We ran DFT (PBEsol) on a neutral N-on-C antisite in Mn2RuC6N6 [P-31m] (30-atom cell) and found that its net magnetic moment of the simulation cell (spin only) is 1 μ_B and its highest spin magnetic moment among all atomic sites is 4.162 μ_B.
We ran r2SCAN+rVV10 on Co_S (site 3 of 8) in AsS2 [P21] (1 out of 16) and found that its net magnetic moment of the simulation cell (spin only) is 1 μ_B and its highest spin magnetic moment among all atomic sites is 1.307 μ_B.
We ran DFT (PBEsol) on As_O (site 3 of 3) in Li3ScB2O6 [P21/c] (1 out of 24) and found that its net magnetic moment of the simulation cell (spin only) is 1 μ_B and its highest spin magnetic moment among all atomic sites is 0.234 μ_B.
We ran r2SCAN+D3(BJ) on a neutral C vacancy (site 2 of 2) in GeC [P2/m] (32-atom cell) (remark: doubtful) and found that its net magnetic moment of the simulation cell (spin only) is 0.074 μ_B.
When Br substituting for O in rutile VO2 [P42/mnm] (1 in 16) is calculated with HSE06 hybrid DFT, the net magnetic moment of the simulation cell (spin only) is 9 μ_B and the highest spin magnetic moment among all atomic sites is 1.376 μ_B.
When a neutral K vacancy in RbKMnF6 [F-43m] (36-atom cell) is calculated with DFT (PBEsol), the net magnetic moment of the simulation cell (spin only) is 11 μ_B and the highest spin magnetic moment among all atomic sites is 2.279 μ_B.
We ran r2SCAN meta-GGA on Te substituting for Br (site 1 of 2) in KSr2InBr6 [R3] (1 in 18) and found that its net magnetic moment of the simulation cell (spin only) is 1 μ_B and its highest spin magnetic moment among all atomic sites is 0.292 μ_B.
When V_F^0 in elpasolite Cs2NaBiF6 (30-atom supercell) is calculated with DFT-LDA, the net magnetic moment of the simulation cell (spin only) is 1 μ_B and the highest spin magnetic moment among all atomic sites is 0.552 μ_B.
When P_C in rhombohedral silver fulminate (AgNCO) (1 out of 6) is calculated with DFT (PBEsol) (remark: doubtful), the net magnetic moment of the simulation cell (spin only) is 0.500 μ_B and the highest spin magnetic moment among all atomic sites is 0.095 μ_B.
When O_N (site 3 of 8) in Sc3InAl4N8 [Pm] (4.17% O-doped) is calculated with BLYP (remark: doubtful: the moment doesn't fit the electron count, so bands are partly filled on this k-mesh), the net magnetic moment of the simulation cell (spin only) is 0.888 μ_B and the highest spin magnetic moment among all atomic sites is 0.209 μ_B.
We ran SOGGA11 on Lu substituting for Mo in scheelite-type CaMoO4 [I41/a] (25% Lu) and found that its net magnetic moment of the simulation cell (spin only) is 3 μ_B and its highest spin magnetic moment among all atomic sites is 0.599 μ_B.
We ran N12 on Nb_Zn in spinel zinc gallium oxide [Fd-3m] (1 out of 4) (remark: doubtful: the moment doesn't fit the electron count, so bands are partly filled on this k-mesh) and found that its net magnetic moment of the simulation cell (spin only) is 2.117 μ_B and its highest spin magnetic moment among all atomic sites is 1.448 μ_B.